First-principles data

Formula  Symmetry  Case  Functional  Remark  Result
monoclinic HfO2  P21/c  Nb on Hf's site next to Y on Hf's site, charge -1, spin 1/2, about C1 symmetry, nucleus: Nb with 7 O at 2.00 to 2.26 Å, part of the defect and with the most spin  r2SCAN on HSE06 geometries  not checked against measurements  quadrupole coupling eQVzz/h of ⁹³Nb -109 MHz
splitting of chemisorbed CH2CCHCCH into adsorbed CH2CCHCC and a hydrogen adatom on Al-terminated NiAl(100)  -  -  optB88-vdW//rev-vdW-DF2  not checked against measurements  reaction energy (each species adsorbed separately) 0.39 eV
OH/NH-terminated β-Si3N4(0001) with 6.0 OH nm⁻² and 6.0 NH nm⁻²  -  C atom (in C12H33N4Zr; bonded to 3 H and C; C-C 1.51 Å) of reacted Zr(NEtMe)4 (turned into C12H33N4Zr (with H from the slab, on O)), surface coverage 0.67 nm⁻²  PBEsol ΔSCF on r2SCAN+rVV10 geometries  its lab check passed, but had no case like this; the surface is metastable, as it has a lower form; other products may be lower  core-level C 1s binding energy (from the vacuum level of the adsorbate-free surface, calibrated to one measured line) 290.62 eV
single Y impurity in phosphosilicate glass at 1 P : 8 Si  -  defect charge +1, E_F at mid-gap, mean over cells (lowest-energy site in each)  r2SCAN+rVV10 on r2SCAN geometries  not checked against measurements; the glass is a bond-switching model  solution energy (against bulk Y) -3.79 eV; solution energy (against a free Y atom) -8.12 eV
the reaction Ni(CH2CHCH2)(Cp)* → Ni(Cp)* + CH2CHCH2* on Si-terminated NiSi2(111) precovered with 5.2 I per nm²  -  1.15 nm² cell  optB88-vdW//rev-vdW-DF2  the same calculation in rev-vdW-DF2 missed its lab check on clean surfaces' barriers; it binds differently on the clean surface  energy of the transition state less that on the clean surface, both relative to the gas 1.06 eV
surface dissociation step AlH(CH3)Cl* + * → Al(CH3)Cl* + H* on Al/Ru-terminated RuAl(110)  -  -  r2SCAN+rVV10//rev-vdW-DF2  the same calculation in rev-vdW-DF2 missed its lab check; the slab's lower magnetic state isn't used  activation barrier from the adsorbed reactant 0.04 eV; energy of the transition state relative to the gas-phase reactant -3.24 eV
SiH3CH3 adsorbed on Co/Si-terminated CoSi(100) precovered with 3.4 CH2CHCH2 per nm²  -  1.17 nm² cell  optB88-vdW//rev-vdW-DF2  the same calculation in rev-vdW-DF2 missed its lab check on clean surfaces; the layer rearranges into a higher form than its reference, and a lower one may exist; it may split as it lands  change in adsorption energy from the clean surface (positive if weaker) 0.45 eV
MgSiO3 (amorphous)  -  one Ar atom, at one cell's bottleneck, in a ring of 3 Mg, 3 Si and 6 O atoms, centred 2.03 Å from the nearest atom of the undisturbed glass, closest contact Ar to O 2.60 Å  transition-state theory on r2SCAN+rVV10  not checked against measurements; a learned potential made the glass; bonds of the glass change; one of the path's saddles is unconfirmed, so the barrier may be too low; a lower path may be missing; uncertain by an order of magnitude or more; a real film may be far more permeable  log10 of the permeability in mol/(m s Pa) (that cell's, dilute gas, 25 °C) -80.0; log10 of the permeability in mol/(m s Pa) (that cell's, dilute gas, 200 °C) -55.5; log10 of the permeability in mol/(m s Pa) (that cell's, dilute gas, 400 °C) -43.1; log10 of the permeability in mol/(m s Pa) (that cell's, dilute gas, 900 °C) -30.5
RuSi  Pm-3m  migration of the ruthenium vacancy, self-diffusion, rich conditions limited only by precipitation of the pure elements or spontaneous vacancies, not by secondary compounds  r²SCAN  this method missed its lab check; sensitive to the numerical settings; diffusion in real samples may be far faster  activation energy of diffusion with equilibrium vacancies (Ru-rich) 5.13 eV; activation energy of diffusion with equilibrium vacancies (Si-rich) 4.86 eV
ordered In0.25Al0.75P  P-43m  cobalt-on-aluminum substitution (Co_Al), alloy with an ordered atomic arrangement  r2SCAN with HSE06 band edges  this method missed its lab check  highest stable charge 1 e; lowest stable charge -1 e
near-interface O vacancy with 2 N substituted for 2 O beside it, for amorphous SiO2 on amorphous InGaZnO4  -  depth in a-InGaZnO4 = 6.4 Å, relative to interface 1  HSE06  one site in one model; the defect moves or rebonds away from this site  net spin moment (charge state +5) 1 μB; largest Hirshfeld spin of one atom, on N (charge state +5) 0.55 μB
gaseous Cr(thd)2(bipy)  -  from the crystal with space group Pbcn, 4 formula units per primitive cell  r2SCAN on an unrelaxed geometry taken from a crystal  -  energy of the S = 2 state relative to the S = 1 state 27 kJ/mol; energy of the S = 0 state relative to the S = 1 state 165 kJ/mol
bare AlN(10-10) surface  -  ordered monolayer of the thiol C4H10S (R-SH → RS* + H*, R = butyl, H* on a surface anion), molecular coverage 2.59 nm⁻², 2 per periodic cell  rev-vdW-DF2  this kind of calculation missed its lab check  monolayer thickness (from the uncoated surface's top atom to the molecules', not counting H) 5.3 Å
As_Ga in the vicinity of the Al2O3/In0.5Ga0.5As(001) (As-terminated) interface  -  5.5 Å deep in In0.5Ga0.5As, interface 1, top As-terminated In0.5Ga0.5As(001)/Al2O3 interface  r²SCAN  one site in one model; the same calculation in HSE06 missed its lab check  transition level above valence band of In0.5Ga0.5As (+1/0) 0.03 eV
OH-covered a-SiO2 with 4.1 OH sites per nm²  -  reaction O-H* + O-Zr(NEt2)3* → (O)2Zr(NEt2)2* + HNEt2 (later ligand exchange; following O-H* + Zr(NEt2)4 → O-Zr(NEt2)3* + HNEt2; the grafted Zr is bonded to one O of the surface), 1.45 nm² supercell  r2SCAN+rVV10  one patch of a glass that a learned potential made  highest occupied level of the slab (before the step, relative to vacuum) -5.22 eV; lowest unoccupied level of the slab (before the step, relative to vacuum) -1.37 eV; change in the cell's outward dipole (at the transition state, from the surface before the step) 0.22 e Å
[1-210] symmetric tilt grain boundary with (20-25) boundary plane in hcp Hf  -  -  r²SCAN  not checked against measurements  work of cleaving the perfect crystal on the boundary's planes 4.17 J/m²
Ge(111) surface with each topmost Ge atom bonded to one F atom  -  etch step (*Ge)GeF3 + H2O(g) → *GeH + GeF3(OH)(g) (H2O breaking the last Ge-Ge back bond; once the site has reacted with 2 F2), 1.25 nm² surface cell  r2SCAN+rVV10  an adsorbed atom starts beneath the surface; its k-points omit Γ, so the gap may be too wide  highest occupied level of the slab (before the step, relative to vacuum) -7.66 eV; lowest unoccupied level of the slab (before the step, relative to vacuum) -6.17 eV
solid Fe(C11H16N)2  -  molecular crystal, space group P21212, 2 formula units per primitive cell  PBE0-D4//rev-vdW-DF2  the same calculation in rev-vdW-DF2 missed its lab check on differences between like compounds; melting and decomposition are ignored; this method overstates metal-organics' vapor pressures, on average over tenfold  log10 of the vapor pressure in Pa (25 °C) -1.7; log10 of the vapor pressure in Pa (150 °C) 3.8; log10 of the vapor pressure in Pa (200 °C) 5.1; log10 of the vapor pressure in Pa (250 °C) 6.2; sublimation temperature at a vapor pressure of 1 Torr 376 K
the aqueous cleavage of the Si-O bond of Si(NH2)2(OH)-OSiH3 (a cluster model of silicon oxynitride) by F⁻ with NH4⁺  -  3 further explicit waters, etchant at 1 mol/L, its parts already together, associative path  ωB97M-V/SMD//B3LYP-D4  this method missed its lab check  Gibbs energy of the reactant complex relative to the separated reactants (25 °C) 18.5 kJ/mol; Gibbs energy of the first transition state relative to the separated reactants (Si-O forms and H transfer, 25 °C) 59.6 kJ/mol; Gibbs energy of the first intermediate relative to the separated reactants (adduct, 25 °C) 1.2 kJ/mol; Gibbs energy of the second transition state relative to the separated reactants (H transfer, 25 °C) 31.8 kJ/mol; Gibbs energy of the second intermediate relative to the separated reactants (adduct, 25 °C) -3.7 kJ/mol; Gibbs energy of the third transition state relative to the separated reactants (Si-F forms, 25 °C) 25.5 kJ/mol
polar orthorhombic Hf0.5Zr0.5O2 (space group 29) with cation-site Ba at 6.25% and compensating O vacancies on 3.12% of the O sublattice  -  (111) film, 0% biaxial strain, Hf15Zr15Ba2O62 SQS cell, single domain, axis 1 = long axis, axis 3 ∥ P (fluorite reference)  GGA-PBEsol  not checked against measurements  elastic constant C44 81 GPa; elastic constant C55 74 GPa; elastic constant C66 98 GPa
amorphous In-Ga-O with In:Ga = 3:1  -  O atom (bonded to 3 In and 1 Ga; 2.88 Å from the defect) at an O vacancy (charge +2; the missing O was bonded to 4 In; nearest metals In at 2.5 Å, In at 2.6 Å, In at 2.7 Å, In at 2.8 Å and Ga at 2.9 Å)  r²SCAN  such values missed their lab check; a learned potential made the glass; the sign means little, as η is near 1  quadrupole coupling C_Q of ¹⁷O -3.07 MHz; field-gradient asymmetry η 0.95
bare (110) surface of GaAs  -  etch step *AsH + HBr(g) → Br (on 1 Ga) + *AsH-H (HBr splitting its H-Br bond; once the site has reacted with 1 HBr), 1.35 nm² surface cell  r2SCAN+rVV10  its k-points omit Γ, so the gap may be too wide  highest occupied level of the slab (before the step, relative to vacuum) -5.76 eV; lowest unoccupied level of the slab (before the step, relative to vacuum) -4.07 eV; highest occupied level of the slab (after the step, with any gaseous product gone, relative to vacuum) -5.92 eV; lowest unoccupied level of the slab (after the step, with any gaseous product gone, relative to vacuum) -4.24 eV
(0001)-oriented wurtzite Al0.86B0.14N between short-circuited nitrogen-terminated TiN(111) electrodes  -  8 cation planes thick, ordered alloy with zigzag chains of the rarer cation, rock-salt TiN strained to fit the film, single domain, at the interface that the polarization points toward  r2SCAN+rVV10  not checked against measurements; an electrode reconstructed; an interface reacted  areal density of contacts from the film's Al to the electrode's N 10.8 per nm²; shortest length of contacts from the film's Al to the electrode's N 1.91 Å; mean length of contacts from the film's Al to the electrode's N 1.98 Å; areal density of contacts from the film's Al to the electrode's Ti 14.3 per nm²; shortest length of contacts from the film's Al to the electrode's Ti 2.90 Å; mean length of contacts from the film's Al to the electrode's Ti 3.08 Å
H_i near the SiO2/Si0.75Ge0.25(110) interface, Si0.75Ge0.25 strained to Si  -  9.4 Å from interface 2 on the Si0.75Ge0.25 side, q = +1: bonded to 1 Ge and 1 Si, q = -1: bonded to 1 Si  TASK  one site in one model; shallow levels aren't counted; includes a wider rearrangement of the stack; its depth differs with its charge  stable charge with the Fermi level at the VBM of Si0.75Ge0.25 1 e; stable charge with the Fermi level at the CBM of Si0.75Ge0.25 -1 e
TaF5 adsorbate on the Si termination of TaSi2(10-12) with an existing N(CH3)2 adlayer (3.9 N(CH3)2 nm⁻²)  -  surface cell area 1.53 nm²  RPBE//rev-vdW-DF2  the same calculation in rev-vdW-DF2 missed its lab check on clean surfaces  adsorption energy (negative if bound) 0.17 eV
aqueous conversion of [Co(C4H3O6)(H2O)3] (octahedral, singlet, ligand bound by 1 alcohol O and 2 carboxyl O, protonated at alcohol O) to [Co(C4H3O6)(H2O)3] (octahedral, quintet, ligand bound by 1 alcohol OH and 2 carboxyl O, protonated at coordinated alcohol O)  -  ligand, in any protonation state: L-tartrate  r2SCAN-D4/SMD//B3LYP-D4 with no outer waters  not checked against measurements  standard Gibbs energy change at 25 °C 92.1 kJ/mol
amorphous Ru50Ti50 (a-Ru50Ti50)  -  melt-and-quench method  GGA-PBEsol  a learned potential made the glass  shortest distance from Ru to the nearest Ru 2.43 Å; shortest distance from Ru to the nearest Ti 2.28 Å; shortest distance from Ti to the nearest Ti 2.63 Å
dissociation of CHC* into C2* and H* on the Si-terminated NbSi2(10-12) surface precovered with 11.7 Si atoms/nm²  -  surface cell area 1.53 nm²  harmonic transition-state theory on optB88-vdW//rev-vdW-DF2  the same calculation in rev-vdW-DF2 missed its lab check on clean surfaces' barriers; the surface itself rearranges; the layer rearranges into a lower form than its reference; the layer has a lower arrangement that the search missed; the barrier may be too high, as the path starts above the reactants' lowest state; a lower path, on which other bonds change too, may exist  log10 of the backward rate constant in s⁻¹ (300 °C, per site at unit coverages) 0.0
amorphous multicomponent oxide with In, Ga and Zn cations in a mole ratio of 5:1:6  -  Zn atom (bonded to 4 O; 2.58 Å from the defect) at interstitial H (charge -1; as a hydroxyl; nearest metals Zn at 2.6 Å, In at 2.7 Å, Ga at 2.8 Å, In at 2.9 Å and In at 2.9 Å)  r²SCAN  such values missed their lab check; a learned potential made the glass; it may ionize in a larger cell; metals trap two of the electrons, and in HSE06 such forms are almost never as stable as charge +1  quadrupole coupling C_Q of ⁶⁷Zn -19.2 MHz; field-gradient asymmetry η 0.79
C54 TiSi2 with Ta substituted on Ti sites at the (131) twin boundary  -  substituting on the most open Ti site, one solute atom per 0.73 nm², with a the shortest axis and c the longest  r²SCAN  not checked against measurements  segregation energy from a substitutional site in bulk TiSi2 (negative if bound) 0.39 eV
wurtzite GaN  P63mc  As on N's site next to a vacancy of N, net spin 1 μB at charge 0 and 0 μB at charge -1  DD-r2SCAN  such values missed their lab check  relaxation energy (charge 0, from the geometry of charge -1) 0.72 eV; Huang Rhys factor (charge 0, from the geometry of charge -1) 24; effective phonon energy (charge 0, along the 0/-1 configuration coordinate) 25 meV; relaxation energy (charge -1, from the geometry of charge 0) 0.73 eV; Huang Rhys factor (charge -1, from the geometry of charge 0) 22; effective phonon energy (charge -1, along the 0/-1 configuration coordinate) 28 meV
amorphous Ga-Zn-O with Ga:Zn = 2:1  -  Ga atom (neighbours O at 1.88, 1.93, 1.96 and 2.00 Å; H at 1.72 and 1.91 Å; nearest metal Zn at 2.97 Å; 1.7 Å from the defect) at an O vacancy holding two H (charge 0; as two H on metals; the missing O was bonded to 2 Ga and 1 Zn; nearest metals Ga at 1.7 Å, Zn at 1.8 Å, Ga at 2.1 Å, Ga at 3.0 Å and Ga at 3.3 Å)  r²SCAN  not checked against measurements; a learned potential made the glass; with the core hole its sign may differ  initial-state Ga 1s binding-energy shift (relative to its element's mean in the defect-free film) -0.05 eV; initial-state Ga 1s binding-energy shift (relative to the same atom without the defect) 0.11 eV